Simulation summary

We ran CCSD(T)//ωB97X-D3(BJ) on the gas-phase dissociative electron attachment e⁻ + nPrSH → CH3CH2CHSH + H⁻ (parent molecule: 1-propanethiol) (remark: not checked against measurements) and found that its thermochemical threshold at 0 K is 3.26 eV.
We ran TASK on r²SCAN geometries on InAs (F-43m) with 6.25% of the As atoms replaced by S (1.1×10²¹ cm⁻³) (periodically repeated neutral impurity, at the pure host's r2SCAN+rVV10 lattice constants, SOC not included) (remark: not checked against measurements) and found that its free-electron-to-donor ratio n/ND is 1.
When gaseous Hf(MeCp)2(OMe)⁺ (singlet, cation of: methoxobis(methylcyclopentadienyl)hafnium) is calculated with ωB97X-D3(BJ), the zero point energy (ZPE) is 7.305 eV.
We ran LAK + Boltzmann transport with a constant mean free path on hexagonal Nb₃AsTe₃ in No. 176 (relaxed using the r2SCAN functional) (remark: the same calculation in r2SCAN missed its lab check; so anisotropic that a polycrystal's value can lie far from the mean) and found that its apparent carrier concentration from the magnitude of the mean Hall coefficient at 295 K is 0.407 ×10²² cm⁻³ and its Hall-effect mobility at 295 K per nm of carrier mean free path is 2.87 cm²/(V s).
When the aqueous conversion of [CoCl2(H2O)4] (octahedral, quartet) to [CoCl2(H2O)2] (tetrahedral, quartet) (water in the balanced reaction taken as liquid) is calculated with PBE0-D3(BJ)/SMD//B3LYP-D4 with no outer waters (remark: not checked against measurements), the standard ΔG at 25 °C is -9.2 kJ/mol.
When the gas-phase dissociative ionization e⁻ + GaCl2(Me-amd) → GaCl(Me-amd)⁺ + Cl + 2 e⁻ (Me-amd: N,N'-dimethylacetamidinato) is calculated with ωB97M-V//ωB97X-D3(BJ) (remark: not checked against measurements), the thermochemical threshold at 0 K is 10.54 eV.
When a free-standing Hf₀.₅Zr₀.₅O₂ slab (parent phase: monoclinic P21/c, orientation: (011), cation layers: 8) (Hf/Zr in alternate layers, double-sided adsorption, 1 H₂O per side, cell area 38 Å²) is calculated with r²SCAN on r²SCAN+rVV10 geometries (remark: not checked against measurements; sensitive to the arrangement of H), the abs. face-to-face vacuum-level offset is 0.01 eV.
We ran CCSD(T)//PBE0-D3(BJ) on the gas-phase reaction SiH3(NiPr2) → SiH3 + NiPr2 (remark: not checked against measurements) and found that its bond-breaking enthalpy at 298 K is 366.0 kJ/mol.
We ran DFT (r2SCAN) on oxygen interstitial (O_i) in a-InGaZnO₄ quenched at a rate of 270 K/ps (charge -1, with O bonded to Zn at 1.91 Å, In at 2.15 Å) (remark: a learned potential made the glass) and found that its AIM charge q(O) of that atom is -0.78 e.
We ran DD-PBE0 on HSE06 geometries on a zinc-site vacancy (VZn) in zincite (zinc monoxide) (charge -1, spin 1/2, about Cs symmetry, nucleus: Zn with 4 O at 1.96 to 1.98 Å, 3.56 Å from the atom with the most spin) (remark: the isotropic part lacks core polarization) and found that its ⁶⁷Zn Fermi contact parameter a is -1.90 MHz and its axial hyperfine parameter b(⁶⁷Zn) (where A∥ = a + 2b) is -0.11 MHz.
When an extra Al atom in hydrogenated amorphous silicon carbide (SiC:H) with 42% H (charge +3, Fermi level at mid-gap, mean over cells' lowest sites) is calculated with DFT (r2SCAN) (remark: not checked against measurements; the glass is a bond-switching model), the heat of solution relative to bulk Al is 5.49 eV and the E_sol (ref. free Al atom) is 1.90 eV.
When a Si atom (bonded to 2 H and 2 I) of intact adsorbed SiH2I2 on pristine C54 TiSi₂(001) (adsorbed at an areal density of 0.64/nm²) is calculated with r²SCAN ΔSCF on r²SCAN+rVV10 geometries (remark: its lab check passed, but had no case like this; the thin slab distorts; the surface is metastable, as it has a lower form; at best metastable, as a reacted form is lower), the binding energy of the Si 2p3/2 photoemission line (zero at the Fermi level, calibrated using one measured line) is 101.13 eV, the Si 2p3/2 relative binding energy (substrate line set to zero) is 2.15 eV, the initial-state contribution to the Si 2p3/2 core-level shift relative to the substrate peak is 2.46 eV and the final-state contribution to the Si 2p3/2 core-level shift relative to the substrate peak is -0.31 eV.
When Si3Ge (P-4m2) with Te on 2.08% of the Ge sites (2.5×10²⁰ cm⁻³) (ordered alloy, periodic array of neutral dopants, at the undoped r2SCAN lattice, no spin-orbit coupling) is calculated with DFT (r2SCAN) (remark: the same calculation in HSE06 missed its lab check), the calculated shift in bandgap energy from the undoped to the doped crystal (host-like band edges) is -0.148 eV.
We ran r²SCAN+rVV10 on a shorted capacitor of tetragonal (P4mm) BaTiO3 (001) between V(001) electrodes (17 cation planes thick, ending in TiO2, bcc V strained to fit the film, abrupt single-domain model) (remark: not checked against measurements; the electrode is strained by up to 5.9%; carriers spilled into the film in r2SCAN+rVV10, so barriers and fields reflect a pinned band edge, not the interface) and found that its E⊥ in the film (normal to the film plane, negative if opposing P) is -0.7 MV/cm.
When polar Pca2₁ Hf₀.₅Zr₀.₅O₂ containing Sc on 6.25% of cation sites together with compensating O-site vacancies on 1.56% of O sites ((111)-oriented film, ε = +3% (biaxial), one Hf₁₅Zr₁₅Sc₂O₆₃ special quasirandom structure, monodomain, x1 along the long cell axis, x3 along P referenced to fluorite) is calculated with DFT (LDA) (remark: not checked against measurements), the second-order elastic constant C44 is 70 GPa, the second-order elastic constant C55 is 48 GPa and the second-order elastic constant C66 is 87 GPa.
When the gas-phase dissociation AcOH → CH2C(O)OH + H (parent molecule: acetic acid) is calculated with r²SCAN-D4//ωB97X-D3(BJ) (remark: not checked against measurements), the D_0 is 3.96 eV.